Computed values

* baddeleyite (zirconium oxide), Ti atom occupying a Zr lattice site, charge +1, spin 1/2, about C1 symmetry, nucleus: Zr with 7 O at 2.04 to 2.26 Å, 2.26 Å from the atom with the most spin: r2SCAN on HSE06 geometries (remark: a lower, rearranged state exists) local spin population from Voronoi analysis -0.013 electrons